Computed values

TiCo6Ge5 (Cmmm) / SevenNet-l3i5 (machine-learned potential) (remark: doubtful: it relaxed to a cell whose proportions differ from the given one's by over 8%) / volume per atom 12 A^3/atom
P₄Se₃TeY₈ (Imm2, No. 44) / SG4 / volume per atom 23 A^3/atom